Simulation summary

Nb2IrPd [P4/mmm] / r2SCAN / ρλ product along the least favorable axis: 9.99 ×10⁻¹⁶ Ω m²
Ti4GaSbN2 [P-6m2] / r2SCAN / ρλ product along the least favorable axis: 38.1 ×10⁻¹⁶ Ω m² / charge-current spin polarization Pj: -9 %
Ti3FeRh2 [Cmmm] / r2SCAN / ρλ product along the least favorable axis: 13.4 ×10⁻¹⁶ Ω m² / charge-current spin polarization Pj: 34 %
ZrNiRhGa [I-4m2] / r2SCAN / ρλ product along the least favorable axis: 65.8 ×10⁻¹⁶ Ω m²
BaPt5Ge2 [Immm] / r2SCAN / ρλ product along the least favorable axis: 34.4 ×10⁻¹⁶ Ω m²
Mn5Ge [Cmmm] / r2SCAN / ρλ product along the least favorable axis: 17.8 ×10⁻¹⁶ Ω m² / charge-current spin polarization Pj: -1 %
YCu2Sn2 [C2/m] / r2SCAN / ρλ product along the least favorable axis: 26.8 ×10⁻¹⁶ Ω m²
ScNiRuSi2 [I-4m2] / r2SCAN / ρλ product along the least favorable axis: 16.6 ×10⁻¹⁶ Ω m²
CoAu3Al6 [P3m1] / r2SCAN / ρλ product along the least favorable axis: 55.1 ×10⁻¹⁶ Ω m²
CoZnSn [P21/m] / r2SCAN / ρλ product along the least favorable axis: 19.7 ×10⁻¹⁶ Ω m² / charge-current spin polarization Pj: 70 %
Pd2Pt2P [Ccc2] / r2SCAN / ρλ product along the least favorable axis: 24.9 ×10⁻¹⁶ Ω m²
ordered Mg0.5Zn0.5Pd7 [P4/mmm] / r2SCAN / ρλ product along the least favorable axis: 10.0 ×10⁻¹⁶ Ω m²
V4Cr2C3S3 [C2/c] / r2SCAN / ρλ product along the least favorable axis: 297 ×10⁻¹⁶ Ω m²
ZrRh3Ge2 [P63/mmc] / r2SCAN / ρλ product along the least favorable axis: 50.0 ×10⁻¹⁶ Ω m²
Pt5Ge [C2/m] / r2SCAN / ρλ product along the least favorable axis: 20.6 ×10⁻¹⁶ Ω m²
Ti4TaC5 [I4/m] / r2SCAN / ρλ product along the least favorable axis: 14.6 ×10⁻¹⁶ Ω m²
BaTi2P2O [P4/mmm] / r2SCAN / ρλ product along the least favorable axis: 155 ×10⁻¹⁶ Ω m²
Ca2NiGe [R3m] / r²SCAN+rVV10 / ρλ product along the least favorable axis: 32.1 ×10⁻¹⁶ Ω m²
Sc3ZrTi [Amm2] / r2SCAN / ρλ product along the least favorable axis: 60.9 ×10⁻¹⁶ Ω m² / charge-current spin polarization Pj: 25 %
La2Pd5 [Cccm] / r2SCAN / ρλ product along the least favorable axis: 57.5 ×10⁻¹⁶ Ω m²
Hf2ZrNiPd3As4 [Pm] / r2SCAN / ρλ product along the least favorable axis: 313 ×10⁻¹⁶ Ω m²
ScMg2Ag3 [P4/mmm] / r2SCAN / ρλ product along the least favorable axis: 11.1 ×10⁻¹⁶ Ω m²
Cu7Zn2Ga2 [Imm2] / r2SCAN / ρλ product along the least favorable axis: 14.1 ×10⁻¹⁶ Ω m²
LaNi5P3 [Cmcm] / r2SCAN / ρλ product along the least favorable axis: 24.3 ×10⁻¹⁶ Ω m²